First-principles data

When Ta4PdIr11 (Amm2) (close pair) is calculated with r2SCAN meta-GGA, the minimum Pd–Pd separation is 2.761 Å. When PdHf7N8 (Cm) (long dopant–dopant distance) is calculated with DFT (PBEsol) (remark: doubtful: a label or description may not fit the structure that was computed), the minimum Pd–Pd separation is 2.698 Å. We ran r2SCAN meta-GGA on Pd2Ir19Hf14Sc14 (P1) (long dopant–dopant distance) and found that its minimum Pd–Pd separation is 5.537 Å. When BiPt8PdSc2 (I4/mmm) (middle pair) is calculated with r2SCAN meta-GGA, the minimum Pd–Pd separation is 3.957 Å.